We ran r²SCAN+rVV10 on GdBaCl5 in C2/c and found that its density is 4.37 g/cm³, its energy above competing phases is -6 meV/atom and its cohesive energy is 4.72 eV/atom.
We ran r²SCAN on U2CN in R-3m and found that its density is 13.74 g/cm³, its energy above competing phases is 15 meV/atom, its cohesive energy is 6.71 eV/atom and its states at Fermi level is 0.91 per eV per atom.
When MnCoBa2O6 in Pmma is calculated with r²SCAN+U, the density is 5.97 g/cm³ and the energy above competing phases is 4 meV/atom.
Measurements on CaLu2O4 (CaFe2O4 type, Pnma) find a density of 8.09 g/cm³ (single crystal, X-ray diffraction). When CaLu2O4 in Cmcm is calculated with GGA-PBE, the density is 7.88 g/cm³, the energy above competing phases is 50 meV/atom and the cohesive energy is 6.56 eV/atom.
When Zr2CH in P3m1 is calculated with GGA-PBE, the density is 6.12 g/cm³, the energy above competing phases is -40 meV/atom, the cohesive energy is 6.35 eV/atom and the states at Fermi level is 0.62 per eV per atom.
When CoKIO6 in Ama2 is calculated with r²SCAN+U, the density is 4.10 g/cm³ and the energy above competing phases is 18 meV/atom.
When WCrAlO6 in P42nm is calculated with r²SCAN+U, the density is 6.62 g/cm³ and the energy above competing phases is 2 meV/atom.
We ran r²SCAN+U on Fe5O6F2 in C2 and found that its density is 4.56 g/cm³ and its energy above competing phases is 109 meV/atom.
Experiment gives BPO4 (I-4) a density of 2.81 g/cm³. When BPO4 in P1 is calculated with r²SCAN, the density is 2.81 g/cm³, the energy above competing phases is -180 meV/atom and the cohesive energy is 5.97 eV/atom.
When Mn2SiB2 in Cmmm is calculated with GGA-PBEsol, the density is 6.36 g/cm³ and the states at Fermi level is 0.47 per eV per atom.
We ran r²SCAN+U on Mn2PbCaO6 in Pmn21 and found that its density is 6.81 g/cm³, its energy above competing phases is 89 meV/atom and its states at Fermi level is 0.23 per eV per atom.
When OsBi4I2 in I4/m is calculated with r²SCAN+rVV10, the density is 8.76 g/cm³, the energy above competing phases is 83 meV/atom and the cohesive energy is 3.21 eV/atom.